Calculated properties

formula & space group & system & theory & net moment [μB/atom] \\
\hline
rhombohedral OsSrF$_{6}$ & #148 & at the lattice parameters of BaOsF$_{6}$ & HSE06 & 0.25 \\
Sr3CoZnO6 & R-3c & spins alternating (0001) planes & PBEsol & 0.00 \\